Calculated properties

Formula & System & Method & Result \\
\hline
reactant complex of the gas-phase protolysis ScCp2Cl + N2H4 → Sc(NH2NH)Cp2 + HCl & singlet state & ωB97X-D3(BJ) & H-Cl distance (bond that the reaction forms) 2.48 Å; H-Cl Mayer bond order (bond that the reaction forms) 0.06 \\
gas-phase protonolysis TS for Ti(CH3)(NH2)Cl2 + NH3 → Ti(CH3)(NH2)2Cl + HCl & singlet PES & ωB97X-D3(BJ) & H-Cl distance (forming bond) 1.48 Å; H-Cl Mayer bond order (forming bond) 0.66 \\
reactant complex of the gas-phase protolysis CoCl2 + HN(CH3)2 → Co(N(CH3)2)Cl + HCl & quartet state & ωB97X-D3(BJ) & H-Cl distance (bond that the reaction forms) 3.04 Å; H-Cl Mayer bond order (bond that the reaction forms) 0.00 \\